Relaxed structures from a DFT study of La on Hf's site next to Mg on Hf's site in HfO2 (Pca21)

They can include metastable forms and reference structures, such as a clean host or a free molecule. Learned potentials proposed many of the starting structures, and made any amorphous part.

A periodic cell (Hf46LaMgO96, charge -3), relaxed in DD-r2SCAN (21.2% exact exchange):
144
Lattice="-5.2256 -10.0338 5.043 -5.2256 5.0169 -10.086 5.2256 -5.0169 -10.086" pbc="T T T"
Hf -0.173 -1.188 -17.63
O -1.359 -4.802 -16.401
O -1.386 0.202 -16.346
O -0.697 -2.155 -15.808
Hf -2.42 -6.156 -15.139
Hf 0.183 -3.854 -15.132
Hf -2.448 -1.173 -15.108
O -3.848 -5.219 -13.877
O -1.221 -4.804 -13.867
O -3.833 -0.19 -13.859
O -1.222 0.21 -13.845
O -1.902 -7.179 -13.324
O -4.535 -2.867 -13.273
O 0.663 -2.859 -13.319
O -1.936 -2.146 -13.291
O -4.46 -7.826 -13.024
Hf -2.778 -8.868 -12.58
Hf -0.182 -6.187 -12.607
Hf -5.448 -6.146 -12.59
Hf -2.797 -3.852 -12.604
Hf 2.4 -3.808 -12.57
Hf -0.154 -1.144 -12.592
Hf -2.786 1.173 -12.587
O -1.376 -9.853 -11.376
O 3.689 -4.977 -11.424
O -4.011 -10.235 -11.325
O 1.155 -5.253 -11.332
O -4.01 -5.21 -11.334
O -1.413 -4.827 -11.347
O -4.017 -0.204 -11.346
O -1.411 0.188 -11.342
O -0.703 -7.184 -10.79
O -3.306 -2.87 -10.771
O 1.89 -2.924 -10.79
O -5.909 -2.154 -10.784
O -0.701 -2.145 -10.778
O -3.247 -7.93 -10.669
O -5.91 -7.124 -10.706
O -3.297 2.118 -10.742
Hf -2.457 -11.198 -10.11
Hf 0.163 -8.883 -10.103
Hf -5.053 -8.849 -10.077
Hf -2.442 -6.186 -10.059
Hf 2.73 -6.228 -10.062
Hf -5.06 -3.853 -10.077
Hf 0.188 -3.837 -10.084
Hf -2.445 -1.171 -10.086
Hf -5.065 1.161 -10.077
O -1.269 -9.837 -8.901
O -3.852 -10.246 -8.835
O -3.839 -5.204 -8.822
O 1.341 -5.24 -8.815
O -6.446 -4.822 -8.821
O -1.235 -4.817 -8.816
O -3.836 -0.212 -8.825
O -6.441 0.168 -8.831
O -1.24 0.203 -8.837
O 3.87 -4.962 -8.727
O -1.935 -12.213 -8.35
O -4.553 -7.864 -8.256
O 0.687 -7.873 -8.289
O 3.32 -7.26 -8.27
O -4.524 -2.865 -8.263
O -7.118 -2.164 -8.289
O -1.914 -2.148 -8.265
O -7.171 -7.153 -8.23
O -1.927 -7.134 -8.217
O 0.694 -2.877 -8.238
O -4.54 2.126 -8.25
Hf -0.251 -11.133 -7.56
Hf -2.793 -8.874 -7.551
Hf 2.427 -8.895 -7.562
Hf 2.436 -3.865 -7.55
Hf -8.015 -3.845 -7.56
Hf -2.771 -3.848 -7.564
Hf -5.382 -1.169 -7.567
Hf -0.149 -1.149 -7.587
Hf -2.776 1.164 -7.576
Hf -5.399 -6.183 -7.549
Hf -0.175 -6.19 -7.542
O -1.225 -9.504 -6.463
O -9.142 -5.311 -6.367
O -4.037 -10.158 -6.349
O 1.27 -10.241 -6.316
O -3.995 -5.2 -6.31
O 1.226 -5.206 -6.289
O -6.584 -4.79 -6.304
O -1.387 -4.791 -6.3
O -3.98 -0.2 -6.309
O -1.38 0.202 -6.316
O -0.872 -11.877 -5.867
O -8.395 -2.801 -5.811
O -3.318 2.15 -5.766
O 1.915 -7.874 -5.75
O -3.308 -7.846 -5.732
O -5.927 -7.167 -5.743
O -3.287 -2.86 -5.743
O 1.927 -2.865 -5.71
O -5.854 -2.109 -5.728
O -0.676 -2.143 -5.742
O -0.639 -7.069 -5.643
Hf 0.134 -8.893 -5.06
La 0.004 -13.711 -5.027
Hf -5.037 -8.884 -5.049
Hf -7.686 -6.163 -5.049
Hf -2.428 -6.181 -5.037
Hf -5.051 -3.837 -5.048
Hf 0.169 -3.84 -5.034
Hf -2.423 -1.159 -5.037
Mg -2.531 -11.275 -4.913
O -3.887 -10.24 -3.783
O -1.254 -9.798 -3.784
O -3.829 -5.2 -3.797
O -6.434 -4.827 -3.802
O -1.217 -4.812 -3.776
O -3.833 -0.191 -3.779
O -1.205 0.182 -3.798
O -9.02 -5.266 -3.705
O -1.911 -2.186 -3.255
O -1.833 -12.282 -3.183
O -4.521 -7.874 -3.236
O -7.136 -7.184 -3.219
O -1.941 -7.148 -3.193
O -4.528 -2.864 -3.216
O 0.688 -2.869 -3.205
Hf -2.791 -8.903 -2.571
Hf -5.396 -6.194 -2.542
Hf -0.176 -6.197 -2.526
Hf -2.78 -3.859 -2.531
Hf -0.176 -1.167 -2.508
O -4.001 -10.228 -1.267
O -1.408 -9.824 -1.251
O -4.008 -5.231 -1.283
O -1.4 -4.83 -1.262
O -3.306 -7.887 -0.694
O -5.921 -7.173 -0.726
O -3.315 -2.896 -0.719
O -0.697 -2.177 -0.689
Hf -2.452 -11.195 0.019
Hf -5.056 -8.851 0.013
Hf -2.445 -6.2 -0.005
O -3.843 -10.212 1.235
O -3.832 -5.194 1.227
O -4.547 -7.867 1.857

A periodic cell (Hf46LaMgO96, net moment 1 μB), relaxed in r2SCAN:
144
Lattice="-5.2462 -10.0603 5.0588 -5.2462 5.0301 -10.1176 5.2462 -5.0301 -10.1176" pbc="T T T"
Hf -0.184 -1.222 -17.682
O -1.331 -4.811 -16.488
O -1.399 0.202 -16.412
O -3.306 -2.861 -15.873
O -0.693 -2.158 -15.849
Hf 0.148 -3.886 -15.183
Hf -2.453 -1.169 -15.164
Mg -2.477 -5.875 -15.13
O -3.887 -5.193 -13.894
O -1.226 -4.818 -13.884
O -3.843 -0.176 -13.919
O -1.223 0.203 -13.896
O -4.549 -2.844 -13.35
O -1.843 -7.294 -13.268
O 0.689 -2.873 -13.343
O -1.937 -2.146 -13.331
O -4.33 -7.785 -13.109
Hf -2.806 -3.86 -12.657
Hf -2.788 -9.007 -12.553
Hf -5.406 -6.127 -12.632
Hf -0.16 -6.119 -12.612
Hf 2.442 -3.849 -12.646
Hf -0.173 -1.175 -12.649
Hf -2.789 1.17 -12.646
O 1.189 -5.191 -11.36
O 3.746 -4.942 -11.44
O -1.421 -4.829 -11.371
O -4.025 -0.198 -11.391
O -1.402 0.199 -11.377
O -4.034 -10.287 -11.338
O -1.375 -9.909 -11.349
O -4.017 -5.22 -11.348
O -5.932 -2.15 -10.87
O -5.931 -7.184 -10.811
O -0.673 -7.163 -10.775
O -3.316 -2.864 -10.809
O 1.961 -2.857 -10.816
O -0.688 -2.15 -10.81
O -3.305 2.134 -10.801
O -3.255 -7.969 -10.673
Hf -2.465 -11.265 -10.087
Hf -5.079 -8.89 -10.106
Hf 0.177 -8.874 -10.12
Hf -2.445 -6.208 -10.089
Hf 2.777 -6.225 -10.095
Hf -5.061 -3.822 -10.112
Hf 0.172 -3.835 -10.096
Hf -2.449 -1.169 -10.122
Hf -5.069 1.177 -10.132
O -1.241 -9.833 -8.87
O -6.444 -4.856 -8.873
O -3.86 -0.219 -8.856
O -6.471 0.183 -8.906
O -3.854 -10.284 -8.834
O -3.843 -5.22 -8.836
O 1.388 -5.225 -8.848
O 3.956 -4.934 -8.777
O -1.219 -4.816 -8.844
O -1.227 0.186 -8.849
O -7.113 -2.191 -8.427
O -1.91 -12.234 -8.312
O -4.576 -7.922 -8.268
O 0.699 -7.889 -8.307
O 3.328 -7.257 -8.299
O -7.178 -7.188 -8.294
O -4.557 -2.862 -8.282
O 0.73 -2.849 -8.291
O -1.927 -2.165 -8.29
O -4.558 2.116 -8.277
O -1.937 -7.151 -8.235
Hf -7.924 -3.906 -7.688
Hf -5.455 -1.118 -7.652
Hf -0.159 -11.163 -7.631
Hf -2.804 -8.874 -7.609
Hf 2.453 -8.925 -7.565
Hf -5.4 -6.225 -7.591
Hf -0.162 -6.196 -7.586
Hf -2.804 -3.854 -7.588
Hf 2.469 -3.872 -7.596
Hf -0.175 -1.169 -7.587
Hf -2.801 1.152 -7.582
O 1.183 -10.186 -6.369
O -9.109 -5.258 -6.392
O -4.027 -10.252 -6.321
O -1.425 -9.729 -6.342
O -3.993 -5.264 -6.322
O 1.227 -5.216 -6.326
O -6.579 -4.88 -6.342
O -1.407 -4.8 -6.321
O -4.047 -0.263 -6.309
O -1.404 0.196 -6.313
O -0.722 -11.965 -5.852
O -7.764 -2.651 -5.88
O -5.94 -7.206 -5.754
O 1.92 -2.856 -5.783
O -3.458 -2.839 -5.759
O -6.294 -2.359 -5.834
O -0.734 -2.176 -5.774
O -3.324 2.128 -5.76
O -3.331 -7.897 -5.748
O -0.668 -7.14 -5.731
Hf -2.456 -11.165 -5.091
Hf -5.077 -8.896 -5.057
Hf 0.17 -8.891 -5.07
Hf -7.695 -6.221 -5.063
Hf -2.429 -6.218 -5.071
Hf -5.07 -3.978 -5.053
Hf 0.167 -3.858 -5.065
Hf -2.459 -1.175 -5.056
La 0.155 -13.795 -5.034
O -3.849 -10.261 -3.779
O -1.259 -9.827 -3.797
O -3.858 -5.221 -3.805
O -6.472 -4.873 -3.778
O -1.228 -4.824 -3.808
O -3.843 -0.197 -3.783
O -1.208 0.184 -3.797
O -9.042 -5.322 -3.703
O -1.796 -12.292 -3.32
O -4.659 -2.836 -3.271
O -1.946 -2.181 -3.257
O -4.549 -7.909 -3.229
O -7.158 -7.237 -3.207
O -1.948 -7.166 -3.218
O 0.691 -2.86 -3.233
Hf -0.165 -6.19 -2.555
Hf -2.801 -8.88 -2.529
Hf -5.419 -6.242 -2.503
Hf -2.797 -3.865 -2.541
Hf -0.156 -1.163 -2.511
O -4.037 -10.253 -1.268
O -1.405 -9.858 -1.266
O -4.023 -5.223 -1.29
O -1.402 -4.803 -1.297
O -3.324 -2.861 -0.753
O -3.329 -7.905 -0.691
O -5.927 -7.203 -0.667
O -0.664 -2.146 -0.692
Hf -2.444 -6.195 -0.051
Hf -2.446 -11.253 -0.015
Hf -5.071 -8.906 0.023
O -3.832 -10.253 1.225
O -3.827 -5.224 1.225
O -4.498 -7.914 1.97

A periodic cell (Hf46LaMgO96, charge -1), relaxed in r2SCAN:
144
Lattice="-5.2462 -10.0603 5.0588 -5.2462 5.0301 -10.1176 5.2462 -5.0301 -10.1176" pbc="T T T"
Hf -0.178 -1.172 -17.713
O -1.377 -4.812 -16.456
O -1.399 0.211 -16.421
O -3.306 -2.871 -15.873
O -0.694 -2.151 -15.874
Hf -2.415 -6.169 -15.188
Hf 0.176 -3.855 -15.195
Hf -2.446 -1.168 -15.163
O -3.833 -5.225 -13.909
O -1.215 -4.805 -13.912
O -3.838 -0.186 -13.907
O -1.219 0.212 -13.899
O -1.908 -7.195 -13.38
O 0.682 -2.857 -13.371
O -4.52 -2.842 -13.336
O -1.932 -2.15 -13.336
O -4.483 -7.807 -13.111
Hf -0.183 -6.203 -12.668
Hf 2.405 -3.845 -12.667
Hf -2.803 -8.878 -12.632
Hf -5.486 -6.14 -12.601
Hf -2.782 -3.852 -12.628
Hf -0.165 -1.155 -12.634
Hf -2.799 1.177 -12.628
O 3.731 -4.946 -11.469
O -4.031 -10.265 -11.372
O -1.4 -9.863 -11.386
O 1.173 -5.28 -11.392
O -4.035 -5.213 -11.363
O -1.414 -4.838 -11.382
O -4.034 -0.196 -11.381
O -1.422 0.189 -11.375
O -5.95 -7.157 -10.756
O -0.713 -7.191 -10.835
O 1.963 -2.984 -10.837
O -3.317 -2.873 -10.804
O -5.93 -2.167 -10.833
O -0.684 -2.16 -10.814
O -3.318 2.147 -10.788
O -3.286 -7.935 -10.722
Hf 0.164 -8.87 -10.171
Hf -2.469 -11.231 -10.137
Hf -5.087 -8.883 -10.135
Hf -2.462 -6.201 -10.1
Hf 2.755 -6.226 -10.122
Hf -5.081 -3.862 -10.094
Hf 0.192 -3.875 -10.137
Hf -2.456 -1.175 -10.116
Hf -5.084 1.175 -10.116
O -3.86 -10.268 -8.858
O -1.257 -9.814 -8.875
O 1.351 -5.257 -8.851
O -3.858 -0.211 -8.859
O -6.475 0.183 -8.865
O -1.26 0.213 -8.857
O -3.851 -5.233 -8.839
O 3.905 -4.939 -8.796
O -6.467 -4.835 -8.825
O -1.228 -4.836 -8.845
O -1.899 -12.229 -8.328
O -4.564 -7.907 -8.27
O 0.686 -7.919 -8.315
O -7.19 -7.18 -8.259
O -1.946 -7.188 -8.261
O 3.321 -7.248 -8.298
O -4.544 -2.875 -8.284
O 0.733 -2.839 -8.329
O -7.166 -2.167 -8.324
O -1.924 -2.163 -8.293
O -4.56 2.152 -8.286
Hf -0.124 -11.153 -7.779
Hf -2.886 -8.884 -7.589
Hf 2.449 -8.897 -7.592
Hf -5.434 -6.195 -7.561
Hf -0.184 -6.225 -7.588
Hf -8.037 -3.864 -7.573
Hf -2.784 -3.866 -7.583
Hf 2.439 -3.876 -7.595
Hf -5.412 -1.171 -7.601
Hf -0.175 -1.151 -7.603
Hf -2.801 1.171 -7.605
O 1.238 -10.261 -6.362
O -9.213 -5.278 -6.367
O -4.064 -10.21 -6.341
O -1.261 -9.925 -6.294
O -4.023 -5.229 -6.321
O 1.211 -5.242 -6.314
O -1.399 -4.859 -6.317
O -6.632 -4.802 -6.308
O -4.011 -0.196 -6.339
O -1.394 0.211 -6.334
O -1.085 -11.334 -5.869
O -3.316 -7.906 -5.769
O -0.713 -7.263 -5.775
O -5.959 -7.177 -5.751
O -3.306 -2.877 -5.763
O 1.929 -2.87 -5.768
O -8.501 -2.773 -5.831
O -0.694 -2.169 -5.784
O -5.899 -2.129 -5.76
O -3.316 2.157 -5.767
La -0.064 -13.627 -5.053
Hf -5.087 -8.893 -5.052
Hf -7.745 -6.161 -5.054
Hf -2.452 -6.213 -5.053
Hf -5.074 -3.851 -5.059
Hf 0.176 -3.851 -5.058
Hf -2.44 -1.173 -5.064
Hf 0.209 -8.904 -4.99
Mg -2.827 -11.387 -4.829
O -9.104 -5.208 -3.756
O -3.84 -5.214 -3.814
O -6.47 -4.829 -3.8
O -1.209 -4.838 -3.807
O -3.857 -0.205 -3.813
O -1.214 0.184 -3.818
O -3.934 -10.218 -3.749
O -1.226 -9.756 -3.713
O -1.82 -12.325 -3.275
O -1.919 -2.186 -3.269
O -4.546 -7.863 -3.247
O -7.189 -7.179 -3.206
O -1.942 -7.154 -3.209
O -4.548 -2.875 -3.228
O 0.699 -2.861 -3.238
Hf -2.801 -8.897 -2.552
Hf -2.787 -3.864 -2.553
Hf -5.425 -6.193 -2.543
Hf -0.168 -6.189 -2.534
Hf -0.168 -1.158 -2.512
O -4.034 -10.264 -1.253
O -4.024 -5.231 -1.294
O -1.397 -4.831 -1.279
O -1.441 -9.855 -1.213
O -3.331 -7.9 -0.687
O -5.927 -7.165 -0.678
O -3.326 -2.895 -0.722
O -0.705 -2.173 -0.701
Hf -2.476 -11.233 0.031
Hf -5.086 -8.899 -0.008
Hf -2.429 -6.217 -0.035
O -3.844 -5.226 1.205
O -3.853 -10.224 1.252
O -4.59 -7.911 1.896

A periodic cell (Hf46LaMgO96, charge -3), relaxed in r2SCAN:
144
Lattice="-5.2462 -10.0603 5.0588 -5.2462 5.0301 -10.1176 5.2462 -5.0301 -10.1176" pbc="T T T"
Hf -0.175 -1.193 -17.686
O -1.368 -4.812 -16.45
O -1.396 0.205 -16.393
O -0.698 -2.162 -15.857
Hf -2.43 -6.172 -15.188
Hf 0.185 -3.865 -15.181
Hf -2.458 -1.177 -15.157
O -3.861 -5.235 -13.919
O -1.223 -4.815 -13.908
O -3.843 -0.192 -13.9
O -1.222 0.212 -13.885
O -1.911 -7.198 -13.366
O 0.663 -2.866 -13.361
O -4.555 -2.874 -13.314
O -1.946 -2.153 -13.332
O -4.477 -7.844 -13.065
Hf -2.79 -8.891 -12.621
Hf -5.471 -6.161 -12.63
Hf -0.184 -6.203 -12.649
Hf -2.808 -3.863 -12.646
Hf 2.409 -3.816 -12.611
Hf -0.155 -1.147 -12.633
Hf -2.798 1.176 -12.628
O 3.7 -4.99 -11.459
O -4.032 -10.263 -11.359
O -1.386 -9.876 -11.41
O 1.155 -5.27 -11.365
O -4.029 -5.226 -11.368
O -1.423 -4.838 -11.38
O -4.037 -0.207 -11.379
O -1.421 0.19 -11.375
O -0.705 -7.204 -10.824
O -3.318 -2.877 -10.805
O 1.898 -2.93 -10.825
O -5.93 -2.161 -10.818
O -0.702 -2.15 -10.811
O -3.308 2.124 -10.774
O -3.26 -7.949 -10.702
O -5.932 -7.144 -10.739
Hf -2.466 -11.227 -10.145
Hf -5.073 -8.872 -10.11
Hf 0.164 -8.907 -10.136
Hf -2.451 -6.203 -10.092
Hf 2.74 -6.245 -10.095
Hf -5.078 -3.863 -10.112
Hf 0.19 -3.847 -10.118
Hf -2.454 -1.174 -10.12
Hf -5.084 1.164 -10.111
O -3.863 -10.276 -8.861
O -1.27 -9.861 -8.926
O -6.461 0.17 -8.856
O -1.241 0.206 -8.863
O 1.35 -5.255 -8.841
O -3.849 -5.22 -8.848
O 3.889 -4.973 -8.751
O -6.467 -4.833 -8.848
O -1.235 -4.829 -8.841
O -3.847 -0.214 -8.85
O -1.945 -12.245 -8.376
O -4.572 -7.884 -8.28
O 0.687 -7.895 -8.313
O 3.33 -7.279 -8.294
O -7.201 -7.173 -8.256
O -4.543 -2.871 -8.289
O 0.697 -2.882 -8.265
O -7.147 -2.17 -8.315
O -1.923 -2.155 -8.291
O -4.56 2.133 -8.275
O -1.937 -7.155 -8.241
Hf -0.253 -11.166 -7.588
Hf -2.804 -8.898 -7.576
Hf 2.436 -8.92 -7.587
Hf -5.42 -6.199 -7.575
Hf -0.177 -6.206 -7.568
Hf -8.046 -3.855 -7.588
Hf -2.782 -3.858 -7.59
Hf 2.444 -3.875 -7.576
Hf -5.403 -1.173 -7.592
Hf -0.151 -1.151 -7.614
Hf -2.788 1.167 -7.601
O -1.238 -9.531 -6.477
O -4.055 -10.187 -6.365
O -9.179 -5.329 -6.387
O 1.27 -10.269 -6.335
O -4.014 -5.216 -6.328
O 1.226 -5.221 -6.307
O -6.614 -4.8 -6.323
O -1.396 -4.802 -6.317
O -4 -0.203 -6.326
O -1.389 0.205 -6.334
O -0.875 -11.913 -5.889
O 1.924 -7.894 -5.767
O -5.949 -7.185 -5.761
O -3.298 -2.866 -5.761
O -8.429 -2.806 -5.832
O -0.677 -2.149 -5.76
O -3.33 2.156 -5.784
O -3.32 -7.867 -5.748
O -0.641 -7.09 -5.661
O 1.935 -2.871 -5.728
O -5.877 -2.116 -5.747
Hf -5.058 -8.906 -5.067
Hf 0.135 -8.917 -5.079
Hf -7.715 -6.178 -5.068
Hf -2.436 -6.198 -5.054
Hf -5.07 -3.847 -5.066
Hf 0.17 -3.85 -5.052
Hf -2.431 -1.162 -5.055
La 0.007 -13.75 -5.044
Mg -2.539 -11.299 -4.934
O -3.899 -10.268 -3.794
O -1.258 -9.823 -3.797
O -3.84 -5.215 -3.807
O -6.455 -4.838 -3.813
O -1.217 -4.823 -3.785
O -3.844 -0.193 -3.788
O -1.203 0.185 -3.808
O -9.051 -5.28 -3.716
O -1.92 -2.192 -3.264
O -1.842 -12.314 -3.193
O -4.541 -7.893 -3.246
O -7.165 -7.204 -3.227
O -1.95 -7.168 -3.203
O -4.547 -2.87 -3.226
O 0.69 -2.875 -3.214
Hf -2.803 -8.926 -2.581
Hf -5.419 -6.21 -2.552
Hf -0.178 -6.213 -2.536
Hf -2.791 -3.869 -2.542
Hf -0.176 -1.17 -2.517
O -4.02 -10.255 -1.27
O -1.418 -9.848 -1.254
O -4.029 -5.246 -1.285
O -1.41 -4.84 -1.263
O -3.318 -7.906 -0.696
O -5.942 -7.191 -0.727
O -3.326 -2.903 -0.72
O -0.697 -2.182 -0.689
Hf -2.461 -11.225 0.016
Hf -5.075 -8.874 0.01
Hf -2.454 -6.217 -0.007
O -3.853 -10.24 1.24
O -3.842 -5.209 1.232
O -4.565 -7.887 1.862
